Computed values

Crystal; System; Functional; Remark; Result
gaseous Sn(allyl)Cl3⁺; doublet, cation of: (allyl)trichlorotin; ωB97X-D3(BJ); -; "net atomic charge of tin in the Hirshfeld scheme 0.65 e; net charge on the allyl group from Hirshfeld population analysis 0.54 e; partial charge per Cl atom (Hirshfeld) -0.05 e; Hirshfeld spin on Sn 0.09; Hirshfeld spin population on the allyl ligand 0.82; Hirshfeld spin on each Cl 0.04"
gaseous OsF6; name: osmium hexafluoride; G0W0@ωB97X-D3(BJ)//ωB97X-D3(BJ); not checked against measurements; "electron binding energy of occupied level 7, numbered downward from the highest with degenerate levels taken together 18.6 eV; electron binding energy of occupied level 8, numbered downward from the highest with degenerate levels taken together 18.8 eV; electron binding energy of occupied level 9, numbered downward from the highest with degenerate levels taken together 19.2 eV; electron binding energy of occupied level 10, numbered downward from the highest with degenerate levels taken together 19.7 eV; electron binding energy of occupied level 11, numbered downward from the highest with degenerate levels taken together 20.0 eV; electron binding energy of occupied level 12, numbered downward from the highest with degenerate levels taken together 20.3 eV"
amorphous In-Ga-Zn oxide (In:Ga:Zn = 1:2:1); "O atom (bonded to 3 Ga; 3.24 Å from the defect) at interstitial H (charge +1; as a hydroxyl; nearest metals Ga at 2.3 Å, Ga at 2.6 Å, In at 2.7 Å, Ga at 2.8 Å and In at 3.0 Å)"; HSE06 on r²SCAN geometries; "such values missed their lab check; a learned potential made the glass"; NQCC C_Q for ¹⁷O 5.77 MHz
second transition state in the aqueous cleavage of the Si-C bond of SiF3-CH3 (a cluster model of a low-k organosilicate) by F⁻; "6 further explicit waters, etchant at 1 mol/L, associative path; at this point: Si-O forms"; ωB97M-V/SMD//B3LYP-D4; the vibrations don't confirm a saddle; "Si-C WBO (bond to leaving group) 0.77; partial charge on the central Si from IAO population analysis 1.93 e; net atomic charge of the leaving C from IAO population analysis -0.95 e; bond order (Wiberg) of the nascent Si–O bond 0.08"